Computed values

[LDA on r2SCAN+rVV10 geometries] 4-cation-layer brookite TiO2(111) slab in vacuum, indexed with a = 9.2 Å, b = 5.4 Å, c = 5.1 Å, coverage of 4 H2O per 74 Å² on each surface (remark: not checked against measurements; sensitive to the arrangement of H): magnitude of the difference between its faces' vacuum levels = 0.00 eV
[PBEsol on r2SCAN+rVV10 geometries] (110)-cut slab of B1-GaN (Fm-3m) with 10 cationic layers and vacuum on both sides, cell: 2×2, cell area: 50 Å², H2O uptake: 5 per face per cell (remark: not checked against measurements; sensitive to the arrangement of H): magnitude of the difference between its faces' vacuum levels = 0.02 eV